DFT results

SnGeSb2Te3Se2 [#8]; HSE06 (remark: doubtful: it includes the strain energy of another functional's geometry); energy of mixing ΔE_mix (reference states: SnGeSb2Te5 and SnGeSb2Se5, both in space group Cm): 5.432 meV per atom